{"formula": "Si on Hf's site near the interface of monoclinic HfO2(001) on amorphous SiO2", "case": "in monoclinic HfO₂, 0.4 Å from interface 2, at a 7-O coordinated site", "xc": "TASK", "remark": "one site in one model; a metastable level in HSE06; includes a wider rearrangement of the stack; not converged with the cell's size; the same calculation in HSE06 missed its lab check", "E_t − E_V (-1/-2, m-HfO₂) [eV]": 5.21}